1. Cs4SnTe4 (I-42m, #121): r2SCAN+rVV10 volume per atom 70.9 A^3/atom
2. N4Ti2Zn3 (R3m, #160): DFT (r2SCAN) volume per atom 12.1 A^3/atom
3. Mo2O3 (Pbcn): DFT (r2SCAN) volume per atom 10.4 A^3/atom
4. Al3IrMo (Pnma, #62): DFT (r2SCAN) volume per atom 14.4 A^3/atom